Calculated properties

Calculations on Co₃Ga (Immm) with DFT (r2SCAN) yield a formation enthalpy of -0.1 eV atom⁻¹.
With DFT (r2SCAN), we obtain for Ta₆Mo₅Pd (Immm) a formation enthalpy of -0.2 eV atom⁻¹.